amorphous In-Ga-O with In:Ga = 2:1, O atom (bonded to 2 In and 1 Ga at 1.86 to 2.12 Å) (the lower in coupling of 2 such), defect-free, quenched sample 2
functional: HSE06 on r2SCAN geometries
remark: such values missed their lab check; a learned potential made the glass
¹⁷O quadrupolar coupling constant C_Q: 3.32 MHz

amorphous InGaZnO4, O atom (of a hydroxyl; neighbours Ga at 1.89 Å (which has 4 O), In at 2.25 Å (6 O); H at 0.984 Å; 0.98 Å from the defect) at interstitial H (charge -1; as a hydroxyl; nearest metals Ga at 2.5 Å, In at 2.7 Å, In at 2.9 Å, In at 2.9 Å and Zn at 3.0 Å)
functional: LAK on r2SCAN geometries
remark: such values missed their lab check; a learned potential made the glass; it may ionize in a larger cell; metals trap two of the electrons, and in HSE06 such forms are almost never as stable as charge +1; includes a lasting rearrangement of the glass
¹⁷O quadrupolar coupling constant C_Q: -6.19 MHz
EFG asymmetry parameter η: 0.68

amorphous In-Ga-O with In:Ga = 1:5, O atom (bonded to 3 Ga; 3.94 Å from the defect) at interstitial H (charge +1; as a hydroxyl; nearest metals Ga at 2.4 Å, Ga at 2.5 Å, In at 2.5 Å, Ga at 2.8 Å and Ga at 2.9 Å)
functional: HSE06 on r2SCAN geometries
remark: such values missed their lab check; a learned potential made the glass
¹⁷O quadrupolar coupling constant C_Q: 6.34 MHz

amorphous In-Ga-O with In:Ga = 1:1, O atom (bonded to 1 In and 2 Ga; 3.58 Å from the defect) at interstitial H (charge +1; as a hydroxyl; nearest metals In at 2.6 Å, In at 2.7 Å, Ga at 2.8 Å, In at 2.8 Å and Ga at 2.9 Å)
functional: LAK on r2SCAN geometries
remark: such values missed their lab check; a learned potential made the glass
¹⁷O quadrupolar coupling constant C_Q: 5.19 MHz

a-In–Ga–Zn–O with cation ratio In:Ga:Zn = 2:1:1, O atom (bonded to 4 In at 2.07 to 2.33 Å), defect-free, quenched sample 6
functional: r2SCAN with semicore states
remark: such values missed their lab check; a learned potential made the glass; the sign means little, as η is near 1
¹⁷O quadrupolar coupling constant C_Q: -2.55 MHz

a-In–Ga–Zn–O with cation ratio In:Ga:Zn = 2:2:1, O atom (bonded to 1 In, 1 Ga and 2 Zn; 3.65 Å from the defect) at interstitial H (charge +1; as a hydroxyl; nearest metals Zn at 2.5 Å, Zn at 2.7 Å, Ga at 2.8 Å, In at 2.8 Å and In at 2.9 Å)
functional: DFT (r2SCAN)
remark: such values missed their lab check; a learned potential made the glass
¹⁷O quadrupolar coupling constant C_Q: 2.06 MHz
EFG asymmetry parameter η: 0.66

a-In–Ga–Zn–O with cation ratio In:Ga:Zn = 3:1:1, O atom (bonded to 2 In and 1 Ga; to 2 In and 2 Ga without the defect; 3.57 Å from the defect) at interstitial H (charge +1; as a hydroxyl; nearest metals In at 2.5 Å, In at 2.8 Å, In at 2.9 Å, In at 3.1 Å and In at 3.1 Å)
functional: LAK on r2SCAN geometries
remark: such values missed their lab check; a learned potential made the glass
¹⁷O quadrupolar coupling constant C_Q: 4.33 MHz

a-In–Ga–Zn–O with cation ratio In:Ga:Zn = 3:2:1, O atom (bonded to 2 In, 1 Ga and 1 Zn; 3.74 Å from the defect) at interstitial H (charge -1; as a hydroxyl; nearest metals Zn at 2.3 Å, In at 2.5 Å, Ga at 2.6 Å, In at 2.8 Å and In at 3.4 Å)
functional: HSE06 on r2SCAN geometries
remark: such values missed their lab check; a learned potential made the glass; it may ionize in a larger cell; metals trap two of the electrons, and in HSE06 such forms are almost never as stable as charge +1
¹⁷O quadrupolar coupling constant C_Q: -3.70 MHz

amorphous In-Zn-O with In:Zn = 1:2, O atom (bonded to 2 In and 2 Zn; 2.65 Å from the defect) at interstitial H (charge -1; as H on metal; nearest metals Zn at 1.5 Å, In at 2.2 Å, Zn at 2.5 Å, In at 2.6 Å and Zn at 2.8 Å)
functional: LAK on r2SCAN geometries
remark: such values missed their lab check; a learned potential made the glass; usually not the lowest form at this charge; includes a lasting rearrangement of the glass
¹⁷O quadrupolar coupling constant C_Q: -3.60 MHz

amorphous In-Ga oxide (In:Ga = 1:2), O atom (bonded to 2 In and 1 Ga; 2.90 Å from the defect) at an O vacancy (charge 0; the missing O was bonded to 4 In; nearest metals In at 1.9 Å, In at 2.1 Å, In at 2.2 Å, Ga at 3.3 Å and In at 3.6 Å)
functional: LAK on r2SCAN geometries
remark: such values missed their lab check; a learned potential made the glass
¹⁷O quadrupolar coupling constant C_Q: 4.68 MHz

a-In–Ga–Zn–O with cation ratio In:Ga:Zn = 2:1:3, O atom (bonded to 1 In and 3 Zn; 3.37 Å from the defect) at an O vacancy (charge 0; the missing O was bonded to 2 In and 2 Zn; nearest metals Zn at 1.6 Å, In at 1.7 Å, In at 2.4 Å, Zn at 2.4 Å and Zn at 3.7 Å)
functional: HSE06 on r2SCAN geometries
remark: such values missed their lab check; a learned potential made the glass
¹⁷O quadrupolar coupling constant C_Q: -2.69 MHz

a-In–Ga–Zn–O with cation ratio In:Ga:Zn = 10:1:1, O atom (bonded to 3 In; 1.75 Å from the defect) at an O vacancy (charge +2; the missing O was bonded to 3 In; nearest metals In at 1.7 Å, In at 2.3 Å, In at 2.4 Å, In at 3.1 Å and In at 3.3 Å)
functional: LAK on r2SCAN geometries
remark: such values missed their lab check; a learned potential made the glass; includes a lasting rearrangement of the glass
¹⁷O quadrupolar coupling constant C_Q: 4.61 MHz

a-In–Ga–Zn–O with cation ratio In:Ga:Zn = 4:2:3, O atom (bonded to 1 In and 2 Ga at 1.85 to 2.05 Å), defect-free, quenched sample 1
functional: DFT (r2SCAN)
remark: such values missed their lab check; a learned potential made the glass
¹⁷O quadrupolar coupling constant C_Q: 5.78 MHz
EFG asymmetry parameter η: 0.16

glassy In₂O₃, O atom (neighbours In at 2.12 Å (which has 5 O), In at 2.15 Å (5 O), In at 2.24 Å (4 O), In at 2.43 Å (5 O); 2.59 Å from the defect) at interstitial H (charge -1; as H on metal; nearest metals In at 1.9 Å, In at 1.9 Å, In at 2.6 Å, In at 2.6 Å and In at 3.8 Å)
functional: LAK on r2SCAN geometries
remark: such values missed their lab check; a learned potential made the glass; usually not the lowest form at this charge
¹⁷O quadrupolar coupling constant C_Q: 1.86 MHz
EFG asymmetry parameter η: 0.86

amorphous In-Zn oxide (In:Zn = 1:3), O atom (bonded to 4 Zn; 2.74 Å from the defect) at an O vacancy holding one H (charge +1; as H on metal; the missing O was bonded to 2 In and 1 Zn; nearest metals Zn at 1.8 Å, In at 2.1 Å, Zn at 2.7 Å, In at 2.7 Å and Zn at 2.9 Å)
functional: LAK on r2SCAN geometries
remark: such values missed their lab check; a learned potential made the glass; includes a lasting rearrangement of the glass
¹⁷O quadrupolar coupling constant C_Q: 2.61 MHz

amorphous In-Zn-O with In:Zn = 5:1, O atom (bonded to 4 In at 2.16 to 2.32 Å) (the lower in coupling of 2 such), defect-free, quenched sample 2
functional: LAK on r2SCAN geometries
remark: such values missed their lab check; a learned potential made the glass
¹⁷O quadrupolar coupling constant C_Q: -2.80 MHz

amorphous Ga-Zn-O with Ga:Zn = 1:2, O atom (bonded to 2 Ga and 1 Zn; 2.46 Å from the defect) at an O vacancy holding one H (charge -1; as H on metal; the missing O was bonded to 1 Ga and 3 Zn; nearest metals Zn at 1.5 Å, Zn at 1.6 Å, Zn at 1.8 Å, Zn at 2.0 Å and Zn at 3.3 Å)
functional: DFT (r2SCAN)
remark: such values missed their lab check; a learned potential made the glass; metals trap two of the electrons, and in HSE06 such forms are almost never as stable as charge +1
¹⁷O quadrupolar coupling constant C_Q: -4.56 MHz
EFG asymmetry parameter η: 0.84

amorphous In-Ga-O with In:Ga = 3:1, O atom (bonded to 4 In; 3.52 Å from the defect) at an O vacancy holding one H (charge +1; as H on metal; the missing O was bonded to 3 In; nearest metals In at 2.0 Å, In at 2.1 Å, In at 2.2 Å, In at 3.7 Å and In at 3.7 Å)
functional: LAK on r2SCAN geometries
remark: such values missed their lab check; a learned potential made the glass; the sign means little, as η is near 1
¹⁷O quadrupolar coupling constant C_Q: 2.53 MHz

amorphous In-Ga-Zn oxide (In:Ga:Zn = 5:1:3), O atom (of a hydroxyl; neighbours In at 2.21 Å (which has 6 O), In at 2.33 Å (6 O), In at 2.44 Å (5 O); H at 1.005 Å; 1.01 Å from the defect) at interstitial H (charge +1; as a hydroxyl; nearest metals In at 2.5 Å, In at 2.6 Å, In at 2.7 Å, In at 2.7 Å and In at 3.0 Å)
functional: HSE06 on r2SCAN geometries
remark: such values missed their lab check; a learned potential made the glass
¹⁷O quadrupolar coupling constant C_Q: -3.71 MHz
EFG asymmetry parameter η: 0.47

a-In–Ga–Zn–O with cation ratio In:Ga:Zn = 1:3:2, O atom (bonded to 1 In and 2 Ga; 2.88 Å from the defect) at interstitial H (charge -1; as H on metal; nearest metals In at 1.7 Å, Zn at 1.9 Å, Ga at 2.3 Å, Ga at 2.9 Å and In at 3.3 Å)
functional: HSE06 on r2SCAN geometries
remark: such values missed their lab check; a learned potential made the glass; usually not the lowest form at this charge
¹⁷O quadrupolar coupling constant C_Q: 3.50 MHz

amorphous In-Ga-Zn oxide (In:Ga:Zn = 1:3:6), O atom (bonded to 1 Ga and 3 Zn; 3.24 Å from the defect) at an O vacancy (charge 0; the missing O was bonded to 1 Ga and 3 Zn; nearest metals Zn at 1.4 Å, Zn at 1.6 Å, Zn at 2.0 Å, Ga at 2.5 Å and Zn at 2.9 Å)
functional: HSE06 on r2SCAN geometries
remark: such values missed their lab check; a learned potential made the glass
¹⁷O quadrupolar coupling constant C_Q: -5.12 MHz

a-In–Ga–Zn–O with cation ratio In:Ga:Zn = 1:2:1, O atom (bonded to 2 Ga and 1 Zn; 2.74 Å from the defect) at an O vacancy (charge +2; the missing O was bonded to 1 In and 2 Ga; nearest metals Ga at 2.1 Å, In at 2.4 Å, Ga at 2.5 Å, Ga at 3.2 Å and Ga at 3.4 Å)
functional: DFT (r2SCAN)
remark: such values missed their lab check; a learned potential made the glass
¹⁷O quadrupolar coupling constant C_Q: 5.66 MHz
EFG asymmetry parameter η: 0.39

amorphous In-Zn oxide (In:Zn = 1:5), O atom (neighbours Zn at 1.93 Å (which has 4 O), Zn at 1.95 Å (3 O), In at 2.01 Å (5 O); 2.89 Å from the defect) at an O vacancy holding one H (charge +1; as H on metal; the missing O was bonded to 4 Zn; nearest metals Zn at 1.8 Å, Zn at 1.8 Å, Zn at 2.4 Å, Zn at 2.9 Å and Zn at 3.1 Å)
functional: LAK on r2SCAN geometries
remark: such values missed their lab check; a learned potential made the glass; the sign means little, as η is near 1
¹⁷O quadrupolar coupling constant C_Q: 3.71 MHz
EFG asymmetry parameter η: 0.98

a-In–Ga–Zn–O with cation ratio In:Ga:Zn = 1:1:2, O atom (bonded to 2 Ga and 1 Zn; 2.60 Å from the defect) at interstitial H (charge -1; as H on metal; nearest metals Zn at 1.7 Å, Zn at 1.8 Å, Ga at 2.2 Å, Zn at 2.9 Å and Zn at 3.1 Å)
functional: LAK on r2SCAN geometries
remark: such values missed their lab check; a learned potential made the glass; usually not the lowest form at this charge; includes a lasting rearrangement of the glass
¹⁷O quadrupolar coupling constant C_Q: 5.21 MHz